Computed values

We ran DFT-PBEsol on substitutional phosphorus on the arsenic site in cubic Na₃AsSe₃ in P2₁3, cubic (1-in-4 replacement) and found that its substitution energy is 0.1 eV. When substitutional bromine on the selenium site in orthorhombic ordered SnS₁.₅Se₀.₅ in Imm2, orthorhombic (1-in-4 replacement) is calculated with TPSS (remark: doubtful: it includes the strain energy of another functional's geometry), the substitution energy is -0.1 eV. When substitutional tin on the arsenic site (next to 3 B and 1 Ga) in trigonal InGaBAs₃ in P3m1, trigonal (1-in-12 replacement) is calculated with DFT-PBEsol (remark: doubtful: it includes the strain energy of another functional's geometry), the substitution energy is -0.1 eV. When substitutional carbon on the nitrogen site (site 4 of 4) in orthorhombic ordered Ge₁.₅Si₁.₅N₄ in Imm2, orthorhombic (1-in-16 replacement) is calculated with DFT-PBE, the substitution energy is 3.2 eV. When substitutional phosphorus on the sulfur site (site 1 of 2) in rhombohedral ordered AlSe₀.₅S₀.₅ in R3m, rhombohedral (1-in-8 replacement) is calculated with MACE-MPA-0+D3(BJ) (machine-learned potential), the substitution energy is 1.6 eV. When substitutional bismuth on the germanium site (site 1 of 2) in monoclinic ordered TiGe₀.₅Si₁.₅ in P2, monoclinic (1-in-6 replacement) is calculated with DFT-PBE (remark: doubtful: it includes the strain energy of another functional's geometry), the substitution energy is 2.0 eV. We ran DFT (LDA) on Ge substituting for In in InSn in Pm-3m (1 in 16) (remark: doubtful: it includes the strain energy of another functional's geometry) and found that its substitution energy is 0.2 eV. When substitutional germanium on the nitrogen site (next to 2 Sc and 4 Y) in tetragonal YSc₃InN₅ in I4mm, tetragonal (1-in-25 replacement) is calculated with DFT-PBEsol, the substitution energy is 7.0 eV. We ran MACE-MPA-0 (machine-learned potential) on Br substituting for Se (next to 3 Sn) in SnZnSe2 in R3m (1 in 14) (remark: doubtful: it includes the strain energy of another functional's geometry) and found that its substitution energy is 0.1 eV. We ran DFT (LDA) on substitutional phosphorus on the sulfur site in trigonal MoSTe in P-3m1, trigonal (at a (0001) biaxial strain of -0.8% (ordered structure's axes), site fraction 1/8) (remark: doubtful: it includes the strain energy of another functional's geometry) and found that its substitution energy is 1.4 eV. When substitutional indium on the silicon site (site 2 of 3) in orthorhombic ordered Ge₀.₂₅Si₀.₇₅ in Pmm2, orthorhombic (+1% (100) biaxial strain ({110} of the parent cubic lattice), 1 out of 24 replaced) is calculated with PET-OMAD-S (machine-learned potential), the substitution energy is 0.9 eV. We ran MACE-MPA-0 (machine-learned potential) on substitutional titanium on the tantalum site in monoclinic Ta₂VC₃ in C2/m, monoclinic (1-in-10 replacement) and found that its substitution energy is -0.9 eV.